Computed values

Within r²SCAN, EuHg3 intermetallic in P63/mmc (remark: not the ground state) is found to have a net magnetization of 1.8 μ_B/atom.
The (010) surface of strontium iodide SrI2 in Pbca (7.6 Å slab) was studied in r²SCAN, where its valence band maximum below the vacuum level equals 6.7 eV.
Pb incorporated on the Ag sublattice (site 3 of 4) in Au5Ag4In6 intermetallic in Cm (substituted fraction x = 1/12) was studied in GGA-PBEsol, where its unit cell dimension a equals 7.827 angstrom, its unit-cell edge length b equals 4.498 angstrom, its lattice parameter c equals 19.02 angstrom, its average distance from the impurity site to the 10 nearest atoms equals 3.085 angstrom and its ΔV/V (per-atom volumes) equals 0.927 %.
The (100) surface of La3Cu intermetallic in Imm2 (9.0 Å slab) was studied in WC, where its workfunction equals 2.1 eV.
Bi incorporated on the Ge sublattice in Ni9Ge2As in P4/mmm (substituted fraction x = 1/8) was studied in r²SCAN (remark: doubtful: the average over energy may be far from the value at the Fermi level itself, and can even change the other way), where its DOS near E_F (about ±0.4 eV) equals 0.666 states/eV per atom.
Within r²SCAN, a neutral Rh vacancy defect in TaRh2Ni intermetallic in P4/mmm (32-atom supercell) is found to have an average displacement of first-nearest-neighbor atoms away from the defect site of -0.038 angstrom and a maximum host-atom displacement Δr_max of 0.083 angstrom.
Hf3NbRh12 intermetallic in Im-3m was studied in TM, where its DOS near E_F (about ±0.4 eV) equals 0.803 states/eV per atom.
Within HSE, the (101) surface of AgTaO3 in P4/mbm (9.6 Å film) is found to have a theoretical electronic band gap of 3.6 eV.
Within r²SCAN, a neutral Ir vacancy in WMoRuIr in Pmmm (32-atom cell, from the pure elements) is found to have a ΔE_f of 3.8 eV.
A neutral N-on-As antisite defect in ZnLaAsN in P63mc (32-atom supercell) was studied in WC, where its DOS near E_F (about ±0.4 eV) equals 0.711 states/eV per atom.
Within HSEsol, the magnesium cadmium zinc telluride MgCdZn3Te5 in Imm2 is found to have a theoretical minimum direct band gap of 2.010 eV.
The (111) surface of La2NiGa6 in Fm-3m (5.1 Å film) was studied in HSE, where its theoretical electronic band gap equals 0.0 eV.
Within optB88-vdW, ScHf2Zn9 intermetallic in C2/m is found to have a DOS near E_F (about ±0.4 eV) of 0.643 states/eV per atom.
Ge substituting for In (next to 12 Cu, 3 In and 1 Mg) in MgCu8In3 in P3m1 (1 in 9) was studied in HSE, where its ΔE_sub equals 0.6 eV.
Within BEEF-vdW, Se incorporated on the Al sublattice in beta-TiAl2O5 in Cmcm (substituted fraction x = 1/12) is found to have a total magnetic moment per cell of 0.999 μB and a largest single-site spin moment (m_max) of 0.392 μB.
Within MACE-MPA-0 (machine-learned potential), Co2NiPd5 intermetallic in P2/m is found to have a VRH shear modulus G of 68.39 GPa, an aggregate Young's modulus Y (VRH) of 180.6 GPa, a highest Γ-point phonon frequency of the simulation cell of 244.9 cm-1, an energy of mixing ΔE_mix (reference states: CoNi3 and CoPd3, both in space group R-3m) of 34.72 meV per atom, a Poisson's ratio ν_H in the Hill approximation of 0.320 and a polycrystalline longitudinal elastic wave velocity v_l of 4.957 km s⁻¹.